optB88-vdW//rev-vdW-DF2 run on reaction of adsorbed Ta(NH)I2 with adsorbed H to form adsorbed Ta(NH)I and HI on the N-terminated (10-11) surface of ε-TaN (remark: the same calculation in rev-vdW-DF2 missed its lab check; no saddle, and the path may rise further) finished: top of the proposed energy profile, referenced to the individually adsorbed reactants = 2.84 eV
r²SCAN+rVV10 run on amorphous SiO2 with a surface OH density of 4.1 nm⁻², band of the bend of OH bonded to Si (mixed with the Si-O stretch of OH bonded to Si; motion of the slab's own bonds; the 4th highest in wavenumber of 4 such; one mode per cell) at the reacting site before the step O-H* + SiMe2(NMe2)2 → O-SiMe(NMe2)2* + CH4, A_cell = 1.5 nm² (remark: not checked against measurements; one small patch, and a learned potential made the glass; less sure, as it couples to atoms that were held) finished: IR intensity per cell with the field normal to the surface = 14 km/mol
DD-r²SCAN run on 3C-SiC, silicon-on-carbon antisite defect (Si_C), lowest-energy structure taken separately for each charge (remark: not checked against measurements) finished: ΔV_rel (q = +1, E_F = E_V) = 14.7 Å^3, V_rel (q = +1, E_F = CBM) = 14.4 Å^3, rate of change of the formation energy with equibiaxial tensile strain in (001), charge +1, Fermi level at the top of the valence band = -289 meV/%, strain derivative of the defect formation energy for uniaxial stress along [110] (tensile strain positive), charge state +1, E_F at the VBM, minimum over defect orientations = -181 meV/%, max ∂E_form/∂ε for [110] uniaxial stress, tension positive, maximum taken over orientations, charge state q = +1, ε_F = VBM = -125 meV/%
r²SCAN+rVV10//rev-vdW-DF2 run on loss of one H atom from adsorbed CCH2CHC to the Ru(0001) surface, leaving CCHCHC* and H* (remark: not checked against measurements) finished: reaction energy with each species adsorbed separately = -0.47 eV
PBEsol on HSE06 geometries run on diamond cubic Si in Fd-3m, Se on Si's site next to a vacancy of Si, charge 0, spin 1, about C3v symmetry, nucleus: Se with 3 Si at 2.43 Å, part of the defect, 3.71 Å from the atom with the most spin (remark: the ground state is unsure) finished: N↑ − N↓ in the atom's Voronoi cell = 0.018 electrons
LAK on r²SCAN geometries run on amorphous phase of InGaZnO4 (270 K/ps quench), Zn atom (bonded to 3 O; to 4 O without the defect; 1.74 Å from the defect) at an O vacancy (charge 0; the missing O was bonded to 2 In and 1 Zn; nearest metals Zn at 1.7 Å, In at 1.8 Å, In at 2.3 Å, Ga at 3.2 Å and Ga at 3.2 Å) (remark: such values missed their lab check; a learned potential made the glass) finished: C_Q (e²qQ/h) of ⁶⁷Zn = 12.6 MHz
HSE06 ΔSCF on r²SCAN+rVV10 geometries run on hydroxylated monoclinic HfO2(-111) surface (2.3 terminal OH/nm², 2.3 bridging OH/nm²), Ga atom (bonded to 3 C, and to O of the surface) of intact adsorbed GaMe3, surface coverage 0.76 nm⁻² (remark: not checked against measurements) finished: Ga 2p3/2 CLS (ref. Ga bound to 3 C in GaMe3 gas) = -1.88 eV
PW6B95-D3(BJ)//ωB97X-D3(BJ) run on gas-phase silylation Cu(iPr-amd) + SiH4 → Cu(SiH3) + HiPr-amd, HiPr-amd: N,N'-diisopropylacetamidine, iPr-amd: N,N'-diisopropylacetamidinate (remark: not checked against measurements) finished: enthalpy barrier at 298 K with respect to the free reactants on the singlet potential energy surface = -8.8 kJ mol⁻¹
B2GP-PLYP-D3(BJ)//ωB97X-D3(BJ) run on the gas-phase ion-pair formation e⁻ + AlH2(iBu) → AlH(iBu)⁺ + H⁻ + e⁻ (remark: not checked against measurements) finished: reaction threshold energy from thermochemistry at 0 K = 9.13 eV
DFT-PBEsol run on copper impurity at the CSL Σ9 (221)[1-10] symmetric tilt boundary in fcc iridium, solute coverage of one atom per 0.89 nm² (remark: only its sign in r2SCAN was checked against measurements) finished: solute-induced change in the work of separation per solute atom in the Rice-Wang model, lowest-energy site on either fracture surface (negative = embrittling) = -0.68 eV
ωB97X-D3(BJ) run on gaseous MoO2S⁺, doublet, cation of: dioxosulfidomolybdenum finished: ZPVE = 0.213 eV
r²SCAN+rVV10 run on bare Cu(111), RuO4 adsorbed on a full inhibitor layer of acetic acid (bound by AcOH → C2H3O2* + ½ H2; 6.7 per nm²), 1.48 nm² cell (remark: not checked against measurements; the adsorbed precursor is ionized, so this holds only at about one per cell) finished: molecular E_ads, negative for exothermic adsorption = -0.90 eV
r²SCAN+rVV10 run on Yb-substituted wurtzite AlN (16.7% cation-site substitution), 0 GPa, one Al40Yb8N48 quasirandom supercell, spatially uniform +P to −P switching through P6_3/mmc finished: average anion displacement during polarization switching, measured against the cations = 1.142 angstrom, path-averaged effective charge of an anion = -2.99 e
PBEsol on r²SCAN+rVV10 geometries run on LaLuO3 perovskite, P21/m film in (001) orientation, strained +2% along both in-plane directions, a ≤ b in the pseudocubic basis (remark: not checked against measurements) finished: mean Born dynamical charge of lanthanum in the a direction = 4.30 e, mean Born effective charge Z*_bb of La = 3.77 e, average Born effective charge of La along the c axis = 4.27 e, mean Born dynamical charge of lutetium in the a direction = 3.79 e, mean Born effective charge Z*_bb of Lu = 3.79 e, average Born effective charge of Lu along the c axis = 3.86 e
HSE06 ΔSCF on r²SCAN+rVV10 geometries run on pristine GaN (10-10) facet, Si atom (in C2H6ClSi; bonded to 2 C and Cl, and to N of the surface) of reacted SiMe3Cl (split into C2H6ClSi (on Ga and N) and CH3 (on Ga)), surface coverage 1.01 nm⁻² (remark: not checked against measurements; other products may be lower) finished: ΔBE(Si 2p3/2) vs. Si bonded to 3 C and 1 Cl in Me3SiCl(g) = -0.18 eV
HISS run on α-Al2O3 in R-3c, rhombohedral, chromium substituting for aluminum (Cr_Al), net spin moment: 4 μB for charge -1, 5 μB for charge -2 (remark: such barriers missed their lab check, and real ones can be far lower) finished: classical thermal barrier for electron capture from the 1D configuration-coordinate model, starting charge state -1 = 0.14 eV, Marcus barrier for conduction-band electron capture by the -1 charge state = 0.13 eV